When interstitial O near the interface of amorphous HfO2 on amorphous InGaZn4O7 (0.1 Å into the amorphous InGaZn4O7 from interface 2, bonded to 2 O at charge +2, bonded to 1 Ga + 1 Hf + 1 Zn at charge -2) is calculated with DFT-r2SCAN (remark: one site in one model; shallow levels aren't counted), the stable charge state at the VBM of amorphous InGaZn4O7 is 1 e and the thermodynamically stable charge state for E_F at the a-InGaZn4O7 CBM is -2 e.

We ran HISS on interstitial F near the interface of amorphous Al2O3 on amorphous InGaZn4O7 (3.7 Å into the amorphous Al2O3 from interface 1, bonded to 1 Al at charge +1, bonded to 2 Al at charge -1) (remark: one site in one model; shallow levels aren't counted; includes a wider rearrangement of the stack; the defect moves or rebonds away from this site; its depth differs with its charge) and found that its stable charge state at the VBM of amorphous InGaZn4O7 is 1 e and its thermodynamically stable charge state for E_F at the a-InGaZn4O7 CBM is -1 e.